crystal  symmetry  system  method  remark  A_iso(¹³⁹La) [MHz]  anisotropic ¹³⁹La hyperfine coupling constant b (A∥ = a + 2b) [MHz]
hexagonal lanthanum oxide  P-3m1, trigonal  Fe_La, charge +2, spin 7/2, about Cs symmetry, nucleus: La with 8 O at 2.35 to 2.85 Å, 4.2 Å from the atom with the most spin  PBEsol on HSE06 geometries  hardly checked against measurements for such a metal; not a gapped ground state in this method; the isotropic part lacks core polarization  -2.51  -0.04